Calculated properties

| formula | symmetry | case | functional | remark | ionization potential [eV] |
|---|---|---|---|---|---|
| In3GaSe3S | Pmc21 | sheet, 2 layers | DFT-LDA | - | 5.95 |
| (001) scandium tantalate surface | P2$_1$ | 5.1 Å film | GGA-PBEsol | - | 4.60 |
| (110) Nb$_2$SnBaO$_8$ surface | C2/m | 10.0 Å film | GGA-PBEsol | - | 6.64 |
| (100) GaIn$_4$N$_5$ surface | Imm2 | 6.9 Å film | rev-vdW-DF2 | - | 5.47 |
| (010) BiPbFr surface | Imm2 | 14.3 Å film | GGA-PBEsol | - | 3.46 |
| (010) Ga$_4$P$_3$Sb surface | Cm | 7.9 Å film | AM05 | - | 4.94 |
| (001) bismuth fluoride surface | Cmcm | 10.9 Å film | HSE | - | 9.33 |
| (110) NbSeI surface | F$\bar{4}$3m | 9.4 Å film | HSE03+SOC | doubtful: this k-mesh is coarse for a metal | 5.01 |
| (0001) 1T-NiLi$_2$O$_2$ surface | - | 9.9 Å film | r²SCAN | - | 2.90 |
| (110) Li$_2$NaSb surface | Fm$\bar{3}$m | 7.2 Å film | HSE | - | 4.15 |
| AsS$_2$ | - | neutral missing S atom (next to 1 S) in a sheet, 30-atom cell | GGA-PBEsol | - | 5.44 |
| BaReF6 | R-3m | (11-20) surface, 3.7 Å film | HISS | - | 7.51 |